Simulation summary

Ba-Au-Zn-Sn compound BaAuZnSn2 (space group I-4m2) by r²SCAN → states at the Fermi level 0.33 per eV per atom
palladium gallium silicide Pd4GaSi (space group Pnma) by r²SCAN → states at the Fermi level 0.31 per eV per atom
Ni-Ir compound Ni5Ir (space group Amm2) by r²SCAN → states at the Fermi level 1.26 per eV per atom
La-Ru-Ga compound La3Ru2Ga7 (space group Cmmm) by r²SCAN → states at the Fermi level 0.51 per eV per atom
calcium silver cobalt fluoride Ca2AgCoF8 (space group Cmmm) by r²SCAN+U → states at the Fermi level 0.14 per eV per atom
V-Mo-Rh compound V3MoRh2 (space group Cmmm) by r²SCAN → states at the Fermi level 1.14 per eV per atom
vanadium chromium silicide VCr2Si6 (space group C222) by r²SCAN → states at the Fermi level 0.25 per eV per atom
Sr-Pd-Al-Sn compound Sr2Pd3AlSn4 (space group P-4m2) by r²SCAN → states at the Fermi level 0.40 per eV per atom